DFT results

CCSD(T)//ωB97X-D3(BJ) gives dissociative electron ionisation of an isolated SiHF$_2$ molecule giving neutral SiF$_2$, H⁺ and 2 outgoing electrons (remark: not checked against measurements) a thermochemical reaction threshold ΔE(0 K) of 15.33 eV.
ωB97M-V//ωB97X-D3(BJ) gives the gas-phase dissociative ionization e⁻ + ZnHF → ZnH⁺ + F + 2 e⁻ (remark: not checked against measurements) a thermochemical reaction threshold ΔE(0 K) of 13.30 eV.
PBE0-D3(BJ)//ωB97X-D3(BJ) predicts that the F⁻ + OsO⁺ ion-pair channel of gas-phase OsOF under electron impact (remark: not checked against measurements; a ground state's spin is unsure) has a thermochemical reaction threshold ΔE(0 K) of 10.78 eV.
CCSD(T)//ωB97X-D3(BJ) gives the dissociative (e,2e) ionization of gas-phase Al(SiH3)Cl2 to SiH3⁺ and neutral AlCl2 (remark: not checked against measurements) a thermochemical reaction threshold ΔE(0 K) of 11.13 eV.
PBE0-D3(BJ)//ωB97X-D3(BJ) predicts that the gas-phase ion-pair formation e⁻ + BCl(NMe3) → B(NMe3)⁺ + Cl⁻ + e⁻ (remark: not checked against measurements) has a thermochemical reaction threshold ΔE(0 K) of 6.61 eV.
CCSD(T)//ωB97X-D3(BJ) predicts that the gas-phase dissociative electron attachment e⁻ + PHEt → PH + C2H5⁻ (remark: not checked against measurements) has a thermochemical reaction threshold ΔE(0 K) of 2.93 eV.
ωB97M-V//ωB97X-D3(BJ) predicts that dissociative electron attachment to gas-phase WF$_2$ yielding F⁻ and WF (remark: not checked against measurements; a ground state's spin is unsure) has a thermochemical reaction threshold ΔE(0 K) of 3.27 eV.
CCSD(T)//ωB97X-D3(BJ) predicts that the gas-phase ion-pair formation e⁻ + ZnCl2(AsH3) → ZnCl2⁻ + AsH3⁺ + e⁻ (remark: not checked against measurements) has a thermochemical reaction threshold ΔE(0 K) of 8.95 eV.
ωB97M-V//ωB97X-D3(BJ) predicts that the gas-phase dissociative ionization e⁻ + ZrCpCl3 → ZrCpCl2 + Cl⁺ + 2 e⁻ (remark: not checked against measurements) has a thermochemical reaction threshold ΔE(0 K) of 17.68 eV.
PBE0-D3(BJ)//ωB97X-D3(BJ) predicts that dissociative electron attachment to gas-phase CF$_3$SO$_3$H yielding H⁻ and CF$_3$SO$_3$ (parent molecule: trifluoromethanesulfonic acid) (remark: not checked against measurements) has a thermochemical reaction threshold ΔE(0 K) of 3.86 eV.
CCSD(T)//ωB97X-D3(BJ) predicts that the gas-phase dissociative ionization e⁻ + BMe2(OMe) → BMe(OMe)⁺ + CH3 + 2 e⁻ (remark: not checked against measurements) has a thermochemical reaction threshold ΔE(0 K) of 10.08 eV.
ωB97M-V//ωB97X-D3(BJ) predicts that the gas-phase dissociative ionization e⁻ + Rh(NH2)(chd) → Rh(NH2) + chd⁺ + 2 e⁻ (chd: 1,3-cyclohexadiene) (remark: not checked against measurements) has a thermochemical reaction threshold ΔE(0 K) of 10.59 eV.
B2GP-PLYP-D3(BJ)//ωB97X-D3(BJ) gives the gas-phase dissociative electron attachment e⁻ + InOF → InF + O⁻ (remark: not checked against measurements) a thermochemical reaction threshold ΔE(0 K) of 0.61 eV.
PBE0-D3(BJ)//ωB97X-D3(BJ) gives the gas-phase dissociative electron attachment e⁻ + CF2CFCF2 → CF2=C=CF2 + F⁻ (parent molecule: pentafluoroallyl radical) (remark: not checked against measurements) a thermochemical reaction threshold ΔE(0 K) of -0.37 eV.
ωB97M-V//ωB97X-D3(BJ) gives the gas-phase dissociative ionization e⁻ + Mo(MeCp)(NO) → Mo(MeCp) + NO⁺ + 2 e⁻ (remark: not checked against measurements; a ground state's spin is unsure) a thermochemical reaction threshold ΔE(0 K) of 12.57 eV.
r2SCAN-D4//ωB97X-D3(BJ) predicts that the O⁻ + SiF$_2$⁺ ion-pair channel of gas-phase SiOF$_2$ under electron impact (remark: not checked against measurements) has a thermochemical reaction threshold ΔE(0 K) of 14.37 eV.